{"compound": "SnPb5S6", "space_group": "C2/m", "system": "neutral S-on-Pb antisite defect (site 1 of 3), 36-atom cell, chemical potentials of the pure elements", "method": "PBEsol", "formation energy E_f [eV]": 1.9}
{"compound": "Al4Cu2NiIr", "space_group": "Cmm2", "system": "neutral vacant Ir site, 32-atom cell, chemical potentials of the pure elements", "method": "PBEsol", "formation energy E_f [eV]": 2.9}
{"compound": "Ti2PdIn", "space_group": "P4/mmm", "system": "neutral Pd vacancy, 32-atom cell, from the pure elements", "method": "PET-OMAD-S (machine-learned potential)", "formation energy E_f [eV]": 2.5}
{"compound": "SnRhU", "space_group": "P-62m", "system": "neutral Sn-on-U antisite defect, 27-atom cell, chemical potentials of the pure elements", "method": "PBEsol+D3(BJ)-ATM", "remark": "doubtful: it includes the strain energy of another functional's geometry", "formation energy E_f [eV]": 0.0}
{"compound": "In3Se2S2", "space_group": "R3m", "system": "neutral vacant S site (site 1 of 2), 28-atom cell, chemical potentials of the pure elements", "method": "PBEsol", "formation energy E_f [eV]": 1.3}
{"compound": "Cd2Mg2Se3Te", "space_group": "R3m", "system": "neutral Te-on-Cd antisite defect (next to 1 Se and 3 Te), 32-atom cell, chemical potentials of the pure elements", "method": "MACE-MPA-0+D3(BJ) (machine-learned potential)", "formation energy E_f [eV]": 2.0}
{"compound": "NiSrGe2", "space_group": "R-3m", "system": "neutral vacant Sr site, 32-atom cell, chemical potentials of the pure elements", "method": "r2SCAN", "formation energy E_f [eV]": 2.9}
{"compound": "NaGeP", "space_group": "P63mc", "system": "neutral vacant P site, 24-atom cell, chemical potentials of the pure elements", "method": "revTPSS", "remark": "doubtful: it includes the strain energy of another functional's geometry", "formation energy E_f [eV]": 1.8}
{"compound": "PtRh2Y5", "space_group": "Fmmm", "system": "neutral vacant Pt site, 32-atom cell, chemical potentials of the pure elements", "method": "HSE06", "remark": "doubtful: it includes the strain energy of another functional's geometry", "formation energy E_f [eV]": 3.7}
{"compound": "Y4Sb3Bi", "space_group": "Pm-3m", "system": "neutral native Bi interstitial, 32-atom cell, chemical potentials of the pure elements", "method": "AM05", "remark": "doubtful: it includes the strain energy of another functional's geometry", "formation energy E_f [eV]": 3.4}
{"compound": "InAuLaSr", "space_group": "F-43m", "system": "neutral vacant In site, 32-atom cell, chemical potentials of the pure elements", "method": "PBEsol", "formation energy E_f [eV]": 0.8}
{"compound": "SnPd6Cr", "space_group": "P4/mmm", "system": "neutral vacant Sn site, 32-atom cell, chemical potentials of the pure elements", "method": "PBEsol", "formation energy E_f [eV]": 3.4}
{"compound": "In3Ga4Sb7", "space_group": "P1", "system": "neutral Sb interstitial, 28-atom cell, from the pure elements", "method": "optPBE-vdW", "remark": "doubtful: it includes the strain energy of another functional's geometry", "formation energy E_f [eV]": 3.1}
{"compound": "TiTa5C5Si", "space_group": "Cm", "system": "neutral interstitial H, 36-atom cell, chemical potentials of the pure elements", "method": "vdW-DF2", "remark": "doubtful: it includes the strain energy of another functional's geometry", "formation energy E_f [eV]": 0.7}
{"compound": "AuPt3Sr2Ge4", "space_group": "P-4m2", "system": "neutral vacant Pt site (4-fold site), 30-atom cell, chemical potentials of the pure elements", "method": "PBEsol", "formation energy E_f [eV]": 1.2}
{"compound": "BiSc5Te4", "space_group": "Immm", "system": "neutral vacant Sc site (site 3 of 3), 30-atom cell, chemical potentials of the pure elements", "method": "PBEsol", "formation energy E_f [eV]": 0.2}
{"compound": "BeCs2O2", "space_group": "C2/m", "system": "neutral vacant Cs site (5-fold site), 30-atom cell, chemical potentials of the pure elements", "method": "MACE-MPA-0+D3(BJ) (machine-learned potential)", "formation energy E_f [eV]": 1.9}
{"compound": "Zn4Y3Sr", "space_group": "P4/mmm", "system": "neutral vacant Y site (site 3 of 3), 32-atom cell, chemical potentials of the pure elements", "method": "r2SCAN", "formation energy E_f [eV]": 2.2}
{"compound": "V2MgO4", "space_group": "R3m", "system": "neutral vacant Mg site (4-fold site), 28-atom cell, chemical potentials of the pure elements", "method": "HSE06", "remark": "doubtful: it includes the strain energy of another functional's geometry", "formation energy E_f [eV]": 5.5}
{"compound": "VTi2HfO8", "space_group": "Cm", "system": "neutral vacant Ti site (6-fold site), 36-atom cell, chemical potentials of the pure elements", "method": "SOGGA11", "remark": "doubtful: it includes the strain energy of another functional's geometry", "formation energy E_f [eV]": 8.1}
{"compound": "Si8C7Ge", "space_group": "Pmm2", "system": "neutral vacant Si site (site 3 of 6), 64-atom cell, chemical potentials of the pure elements", "method": "r²SCAN+SOC", "formation energy E_f [eV]": 5.6}
{"compound": "AlCuMg14", "space_group": "P-6m2", "system": "neutral native Al interstitial, 48-atom cell, chemical potentials of the pure elements", "method": "PET-OMat-S (machine-learned potential)", "formation energy E_f [eV]": 0.2}
{"compound": "pyrite-type CdSe2", "system": "neutral vacant Cd site, supercell of 24 atoms, under selenium-rich conditions", "method": "r2SCAN", "formation energy E_f [eV]": 1.1}
{"compound": "AgLa2Sr", "space_group": "P4mm", "system": "neutral La-on-Sr antisite defect, 32-atom cell, chemical potentials of the pure elements", "method": "PBEsol", "formation energy E_f [eV]": 0.1}
{"compound": "Al3Pt2Ir", "space_group": "I4/mmm", "system": "neutral Ir-on-Pt antisite defect (next to 8 Al and 4 Ir), 24-atom cell, chemical potentials of the pure elements", "method": "OFR2", "remark": "doubtful: it includes the strain energy of another functional's geometry", "formation energy E_f [eV]": 0.0}
{"compound": "Cd6SSe3Te2", "space_group": "Pm", "system": "neutral Cd vacancy (site 5 of 6), 24-atom cell, from the pure elements", "method": "r2SCAN", "formation energy E_f [eV]": 3.4}
{"compound": "WTi", "space_group": "Pmmn", "system": "neutral vacant W site (next to 4 Ti and 4 W), supercell of 32 atoms, under titanium-rich conditions", "method": "r2SCAN", "formation energy E_f [eV]": 2.5}
{"compound": "Ga3In3PSb5", "space_group": "Pmm2", "system": "neutral P-on-Sb antisite defect (site 1 of 3), 24-atom cell, chemical potentials of the pure elements", "method": "r2SCAN", "formation energy E_f [eV]": -0.2}
{"compound": "ZnPt2Sc", "space_group": "P63/mmc", "system": "neutral native Sc interstitial, 32-atom cell, chemical potentials of the pure elements", "method": "r²SCAN+SOC", "remark": "doubtful: it includes the strain energy of another functional's geometry", "formation energy E_f [eV]": -1.3}
{"compound": "Mo2WTaSe8", "space_group": "Cm", "system": "neutral Mo-on-Se antisite defect (site 8 of 8), 24-atom cell, chemical potentials of the pure elements", "method": "optB88-vdW", "remark": "doubtful: it includes the strain energy of another functional's geometry", "formation energy E_f [eV]": 3.5}
{"compound": "H2CuSeO5", "space_group": "P-1", "system": "neutral vacant O site (site 5 of 5), 36-atom cell, chemical potentials of the pure elements", "method": "HSE06", "remark": "doubtful: it includes the strain energy of another functional's geometry", "formation energy E_f [eV]": 1.0}
{"compound": "ZnCd5S5Se", "space_group": "Cm", "system": "neutral interstitial Li, 36-atom cell, chemical potentials of the pure elements", "method": "N12", "remark": "doubtful: it includes the strain energy of another functional's geometry", "formation energy E_f [eV]": 0.4}